When rhombohedral Nb3Fe3Si2 in R-3m is calculated with r2SCAN, the G is 102 GPa and the Young's modulus of elasticity is 260 GPa.
We ran r2SCAN on orthorhombic Ca3HfZn10 in Immm and found that its G is 34 GPa and its Young's modulus of elasticity is 87 GPa.
When cubic Sc2PdAu in Fm-3m is calculated with r2SCAN, the G is 36 GPa and the Young's modulus of elasticity is 99 GPa.
When hexagonal Hf10Ga3Sn2C6 in P-6m2 is calculated with r2SCAN, the G is 104 GPa and the Young's modulus of elasticity is 254 GPa.
We ran r2SCAN on rhombohedral Gd13Sc3O24 in R-3 and found that its G is 60 GPa and its Young's modulus of elasticity is 159 GPa.
We ran r2SCAN on trigonal CaGe2S2 in P-3m1 and found that its G is 31 GPa and its Young's modulus of elasticity is 78 GPa.
We ran r2SCAN on tetragonal Zr10MnSb5 in I422 and found that its G is 57 GPa and its Young's modulus of elasticity is 147 GPa.
We ran r2SCAN on Zr3Mo2Si3C in P63/mcm and found that its G is 122 GPa and its Young's modulus of elasticity is 302 GPa.
We ran r2SCAN on monoclinic ordered OsGe0.5Si0.5 in P2_1 and found that its G is 80 GPa and its Young's modulus of elasticity is 214 GPa.
When hexagonal Hg3AsS4Cl in P6_3mc is calculated with r²SCAN+rVV10, the G is 17 GPa and the Young's modulus of elasticity is 44 GPa.
We ran r²SCAN+rVV10 on Li2HfGeO5 in P4/nmm and found that its G is 68 GPa and its Young's modulus of elasticity is 175 GPa.
We ran r2SCAN on Zn3Si7P6 in I-43m and found that its G is 61 GPa and its Young's modulus of elasticity is 150 GPa.